Simulation summary

## hydroxylated monoclinic ZrO2(-111), with 4.5 bridging OH per nm², surface Zr atom (bonded to 8 O; 1.9 Å below the adsorbate-free surface's top heavy atom) beside reacted SiH2Cl2 (split into SiH2 (on O) and 2 × Cl (on Zr)), coverage 0.75 per nm²
r2SCAN+rVV10 results
remark: other products may be lower
shortest Zr–O bond length: 2.06 Å
Zr-O bond length (max): 2.40 Å